1. In4Pd3Au [P3m1]: LDA (remark: doubtful: it includes the strain energy of another functional's geometry) ΔEf -0.2 eV per atom
2. AlGa2ScO6 [R3]: PBEsol (remark: doubtful) hole eff. mass (directional harmonic avg.) 1.886 mₑ
3. Ni3CoSi8 [Cmmm], uniaxially strained by +1.6% along [010]: r2SCAN D(E) averaged from about 0.4 eV below to about 0.4 eV above EF 0.161 states/eV per atom, strain energy 1.447 meV/atom, uniaxial stress σ (positive in tension) 2.363 GPa
4. Au3RbSe2 [P-3m1]: GLLB-SC calculated Eg^dir 3.827 eV
5. Ruddlesden–Popper V2Sr3O7 [I4/mmm]: LAK maximum spin magnetic moment on a single atom 1.022 Bohr magnetons
6. Pt2Cu2Al [I4/mmm]: SevenNet-l3i5 (machine-learned potential) (remark: doubtful: it relaxed to a cell whose proportions differ from the given one's by over 8%) mean atomic volume 14 Å³ per atom
7. WSSe [R3m], (0001) plane strained biaxially by -0.75%: PBE+D3(BJ) mean atomic volume 18 Å³ per atom
8. CuSrSb [P6_3/mmc], uniaxially strained by +1% along [0001]: r2SCAN (remark: doubtful) D(E) averaged from about 0.2 eV below to about 0.2 eV above EF 0.049 states/eV per atom